First-principles data

| crystal | space group | theory | remark | energy of mixing ΔE<sub>mix</sub> (reference states: LiAgTa<sub>2</sub>Te<sub>6</sub> and LiAgNb<sub>2</sub>Te<sub>6</sub>, both in space group C2/m) [meV per atom] |
|---|---|---|---|---|
| LiAgTaNbTe6 | Cm | LDA | doubtful: it includes the strain energy of another functional's geometry | -0.111 |